At the HSE level, a neutral C-on-Ge antisite (C_{Ge}) (site 3 of 3) in Si7C2Ge5 in No. 5 (supercell of 56 atoms) shows a theoretical largest energy gap near the Fermi level of 1.040 eV and a theoretical electronic gap between occupied and empty levels of 1.040 eV.